Within r2SCAN+rVV10 on rescaled r2SCAN geometries, S at a vacancy trap on the Si sublattice of NiSi in Pnma (S adjacent to 6 Ni and 2 Si) (remark: not checked against measurements) is found to have a binding energy of interstitial sulfur to the vacancy excluding ZPE (positive for attraction) of 4.30 eV and a trapping energy of interstitial sulfur at the vacancy (positive if trapping is favourable, including r2SCAN zero-point energy) of 4.30 eV.